{"formula": "CrIr2", "sg": "Cm", "xc": "DFT-HSE06", "calculated band gap E_g [eV]": 0.0}
{"formula": "sodium lithium molybdenum oxide (NaLi2MoO4)", "sg": "P-42c, No. 112", "xc": "DFT-r2SCAN", "crystal density [g/cm3]": 3.305, "average nearest-neighbour interatomic distance [Å]": 1.932, "a-axis lattice constant [Å]": 4.843, "c-axis length [Å]": 8.431}
{"formula": "Mn3Al5 intermetallic", "sg": "Cmmm, No. 65", "xc": "DFT-PBEsol", "a-axis lattice constant [Å]": 7.520, "lattice parameter b [Å]": 7.574, "c-axis length [Å]": 3.760, "crystal density [g/cm3]": 4.648, "average nearest-neighbour interatomic distance [Å]": 2.589}
{"formula": "TiRhCoCd", "sg": "F-43m", "xc": "DFT-HSE06", "density of states within about 0.4 eV of the Fermi energy [states/eV per atom]": 0.194}
{"formula": "strontium zirconium platinum antimonide (Sr2ZrPt3Sb4)", "sg": "P-4m2, No. 115", "case": "under biaxial strain of +1.2% in the (001) plane", "xc": "TM", "volume [Å3/atom]": 24}
{"formula": "NSe", "sg": "P21/c, No. 14", "xc": "r²SCAN+D3(BJ)", "volume [Å3/atom]": 18}
{"formula": "Co5Pd4Ni intermetallic", "sg": "P3m1, No. 156", "case": "+2% [1-100] uniaxial strain", "xc": "DFT-PBEsol", "volume [Å3/atom]": 12}
{"formula": "PdSe2Br6", "sg": "P-1, No. 2", "xc": "r²SCAN+D3(BJ)", "compression modulus [GPa]": 12}